Computed values

ScZrSeS in R3m, #160 / r²SCAN / plasma frequency 3.84 eV / rms electron group velocity at EF 3.70 ×10⁵ m/s / resistivity–mean free path product (ρλ) 12.8 ×10⁻¹⁶ Ω m² / ħω_p,min 3.49 eV / largest principal value of ωp 4.46 eV / resistivity × MFP along the best axis 9.60 ×10⁻¹⁶ Ω m²
Zr6Cu5Al in Immm, #71 / r²SCAN / plasma frequency 2.46 eV / rms electron group velocity at EF 2.39 ×10⁵ m/s / resistivity–mean free path product (ρλ) 21.6 ×10⁻¹⁶ Ω m² / ħω_p,min 2.26 eV / largest principal value of ωp 2.71 eV / resistivity × MFP along the best axis 18.1 ×10⁻¹⁶ Ω m²
ScHf5Si4 in P4/m, #83 / r²SCAN / plasma frequency 2.80 eV / rms electron group velocity at EF 3.03 ×10⁵ m/s / resistivity–mean free path product (ρλ) 20.4 ×10⁻¹⁶ Ω m² / ħω_p,min 2.42 eV / largest principal value of ωp 3.43 eV / resistivity × MFP along the best axis 14.0 ×10⁻¹⁶ Ω m²
Sc5RhIn4 in P4/mmm, #123 / r²SCAN / plasma frequency 3.63 eV / rms electron group velocity at EF 4.40 ×10⁵ m/s / resistivity–mean free path product (ρλ) 18.4 ×10⁻¹⁶ Ω m² / ħω_p,min 3.08 eV / largest principal value of ωp 3.87 eV / resistivity × MFP along the best axis 16.5 ×10⁻¹⁶ Ω m²
CaRh3Sn6 in Cmcm, #63 / r²SCAN / plasma frequency 3.35 eV / rms electron group velocity at EF 5.54 ×10⁵ m/s / resistivity–mean free path product (ρλ) 26.4 ×10⁻¹⁶ Ω m² / ħω_p,min 1.74 eV / largest principal value of ωp 4.55 eV / resistivity × MFP along the best axis 14.8 ×10⁻¹⁶ Ω m²
TiTaMoMn in F-43m, #216 / r²SCAN / plasma frequency 4.02 eV / rms electron group velocity at EF 3.23 ×10⁵ m/s / resistivity–mean free path product (ρλ) 10.8 ×10⁻¹⁶ Ω m²
ScZr2Rh3 in P4/mmm, #123 / r²SCAN / plasma frequency 5.53 eV / rms electron group velocity at EF 4.98 ×10⁵ m/s / resistivity–mean free path product (ρλ) 8.46 ×10⁻¹⁶ Ω m² / ħω_p,min 5.40 eV / largest principal value of ωp 5.78 eV / resistivity × MFP along the best axis 8.31 ×10⁻¹⁶ Ω m²
Ac3N3Br in R-3, #148 / r2SCAN+rVV10 / plasma frequency 2.17 eV / rms electron group velocity at EF 3.83 ×10⁵ m/s / resistivity–mean free path product (ρλ) 41.8 ×10⁻¹⁶ Ω m² / ħω_p,min 0.04 eV / largest principal value of ωp 2.66 eV / resistivity × MFP along the best axis 27.9 ×10⁻¹⁶ Ω m²
Cu2TiGa in F-43m, #216 / r²SCAN / plasma frequency 4.42 eV / rms electron group velocity at EF 4.46 ×10⁵ m/s / resistivity–mean free path product (ρλ) 11.6 ×10⁻¹⁶ Ω m²
Y2ZrPd3Al3 in Amm2, #38 / r²SCAN / plasma frequency 3.60 eV / rms electron group velocity at EF 3.88 ×10⁵ m/s / resistivity–mean free path product (ρλ) 17.0 ×10⁻¹⁶ Ω m² / ħω_p,min 2.48 eV / largest principal value of ωp 5.09 eV / resistivity × MFP along the best axis 9.16 ×10⁻¹⁶ Ω m²
Sr2Ir3AgSb4 in P-4m2, #115 / r²SCAN / plasma frequency 3.97 eV / rms electron group velocity at EF 5.45 ×10⁵ m/s / resistivity–mean free path product (ρλ) 17.6 ×10⁻¹⁶ Ω m² / ħω_p,min 2.51 eV / largest principal value of ωp 4.53 eV / resistivity × MFP along the best axis 13.6 ×10⁻¹⁶ Ω m²
Ag2ZnGa6 in C2/m, #12 / r²SCAN / plasma frequency 6.16 eV / rms electron group velocity at EF 10.3 ×10⁵ m/s / resistivity–mean free path product (ρλ) 14.2 ×10⁻¹⁶ Ω m² / ħω_p,min 5.14 eV / largest principal value of ωp 7.63 eV / resistivity × MFP along the best axis 9.89 ×10⁻¹⁶ Ω m²
YMg4In2 in P4_2/mnm, #136 / r²SCAN / plasma frequency 3.65 eV / rms electron group velocity at EF 5.04 ×10⁵ m/s / resistivity–mean free path product (ρλ) 19.9 ×10⁻¹⁶ Ω m² / ħω_p,min 3.60 eV / largest principal value of ωp 3.75 eV / resistivity × MFP along the best axis 19.7 ×10⁻¹⁶ Ω m²
Zr2Co3CuAl2 in P3m1 / r²SCAN / plasma frequency 2.22 eV / rms electron group velocity at EF 2.29 ×10⁵ m/s / resistivity–mean free path product (ρλ) 24.5 ×10⁻¹⁶ Ω m² / ħω_p,min 1.65 eV / largest principal value of ωp 2.45 eV / resistivity × MFP along the best axis 19.9 ×10⁻¹⁶ Ω m²
Rh2InSn in I4/mmm / r²SCAN / plasma frequency 5.57 eV / rms electron group velocity at EF 6.81 ×10⁵ m/s / resistivity–mean free path product (ρλ) 12.1 ×10⁻¹⁶ Ω m² / ħω_p,min 4.61 eV / largest principal value of ωp 7.11 eV / resistivity × MFP along the best axis 8.06 ×10⁻¹⁶ Ω m²
Ca2PtZn2 in C2/m, #12 / r²SCAN / plasma frequency 3.55 eV / rms electron group velocity at EF 4.54 ×10⁵ m/s / resistivity–mean free path product (ρλ) 19.9 ×10⁻¹⁶ Ω m² / ħω_p,min 3.02 eV / largest principal value of ωp 4.22 eV / resistivity × MFP along the best axis 15.0 ×10⁻¹⁶ Ω m²